| formula | space group | case | method | density of states within about 0.4 eV of the Fermi level [states/eV per atom] |
|---|---|---|---|---|
| W2Nb3TaC3 | P3m1 | neutral vacancy on the W sublattice (V_W) (site 2 of 2), calculated in a cell of 36 atoms | GGA-PBEsol | 0.454 |
| GaZn3Ba | I4mm | neutral vacancy on the Ga sublattice (V_Ga), calculated in a cell of 25 atoms | GGA-PBEsol | 0.509 |